Calculated properties

Compound & Space group & Case & Method & Remark & Result \\
\hline
ScAl3 & Pm-3m, cubic & randomly located boron interstitial defects (B_i), 2.9 per 100 lattice sites & DFT (PBEsol) & - & r.m.s. atomic displacement √⟨u²⟩ relative to the lattice sites 0.06 Å; peak principal strain w.r.t. the perfect crystal of equal volume, any cell, error up to 2 percentage points 0.4 %; average number of Al neighbors per interstitial atom 4; average number of Sc neighbors per interstitial atom 2 \\
WC & P-6m2, hexagonal & randomly distributed substitutional Ru on W sites, 11.8 per 100 lattice sites, or 24% of the W sites & DFT (PBEsol) & - & r.m.s. atomic displacement √⟨u²⟩ relative to the lattice sites 0.02 Å; peak principal strain w.r.t. the perfect crystal of equal volume, any cell, error up to 2 percentage points 0.3 % \\
Al & Fm-3m, cubic & randomly distributed substitutional Ru on Al sites, 12.0 per 100 lattice sites & DFT (PBEsol) & - & r.m.s. atomic displacement √⟨u²⟩ relative to the lattice sites 0.14 Å; peak principal strain w.r.t. the perfect crystal of equal volume, any cell, error up to 2 percentage points 0.7 % \\
Al3Pt2 & P-3m1, trigonal & antisite mixing between the sublattices, long-range order parameter 0.00, where 1 is ordered and 0 random & DFT (PBEsol) & the lattice partly rebuilt itself on relaxing; a cell changed shape, which a film might not allow; not fully relaxed & r.m.s. atomic displacement √⟨u²⟩ relative to the lattice sites 1.14 Å; peak principal strain w.r.t. the perfect crystal of equal volume, any cell, error up to 2 percentage points 4.0 % \\